Simulation summary

Formula	Symmetry	Functional	Remark	Result	lab value
Ca$_2$MgFeO$_6$	C2/m	r²SCAN+U	has imaginary modes; may be too low, without LO-TO splitting	highest phonon frequency ω$_{max}$ 734 cm^-1	-
CaO$_3$	Aea2	r2SCAN	-	highest phonon frequency ω$_{max}$ 928 cm^-1; mean vibrational frequency 363 cm^-1; first-moment Debye temperature 696 K; largest phonon DOS gap 177 cm^-1; ZPE 67.4 meV per atom; specific heat capacity at constant volume c$_V$ (T = 298 K) 0.864 J/(g K)	-
ZnS	P3m1	r2SCAN	-	highest phonon frequency ω$_{max}$ 343 cm^-1; highest long-wavelength LO phonon frequency ω$_{LO}$ 343 cm^-1; mean vibrational frequency 214 cm^-1; first-moment Debye temperature 411 K; largest phonon DOS gap 62 cm^-1; ZPE 39.8 meV per atom	ZnS (phase not stated): zone-centre LO phonon = 349 cm⁻¹ (298 K, Raman scattering), Debye temperature = 315 K (calorimetric, limit T to 0 K)
TiCr2	Fd-3m	r2SCAN	-	highest phonon frequency ω$_{max}$ 410 cm^-1; mean vibrational frequency 248 cm^-1; first-moment Debye temperature 476 K; largest phonon DOS gap 0 cm^-1; ZPE 46.1 meV per atom; specific heat capacity at constant volume c$_V$ (T = 298 K) 0.436 J/(g K)	-
ZnPt$_3$O$_6$	Cmmm	r2SCAN	-	highest phonon frequency ω$_{max}$ 779 cm^-1; mean vibrational frequency 390 cm^-1; first-moment Debye temperature 748 K; largest phonon DOS gap 9 cm^-1; ZPE 72.5 meV per atom; specific heat capacity at constant volume c$_V$ (T = 298 K) 0.243 J/(g K)	-
SrSb$_2$O$_4$	C2/m	r²SCAN+rVV10	-	highest phonon frequency ω$_{max}$ 752 cm^-1; highest long-wavelength LO phonon frequency ω$_{LO}$ 750 cm^-1; mean vibrational frequency 294 cm^-1; first-moment Debye temperature 565 K; largest phonon DOS gap 47 cm^-1; ZPE 54.7 meV per atom	-
kesterite-type Cu$_2$ZnSnSe$_4$	-	r2SCAN	may be too low, without LO-TO splitting	highest phonon frequency ω$_{max}$ 234 cm^-1	-
Ba$_2$Fe$_3$O$_8$	P$\bar{1}$	r²SCAN+U	-	highest phonon frequency ω$_{max}$ 706 cm^-1; highest long-wavelength LO phonon frequency ω$_{LO}$ 701 cm^-1; mean vibrational frequency 330 cm^-1; first-moment Debye temperature 632 K; largest phonon DOS gap 0 cm^-1; ZPE 61.3 meV per atom	-